triclinic C16H22S8 in P-1, #2
functional: rVV10
Hill-averaged shear modulus GH: 3.83 GPa
Hill-averaged Young's modulus: 10.33 GPa
polycrystalline Poisson's ratio ν (Hill average): 0.350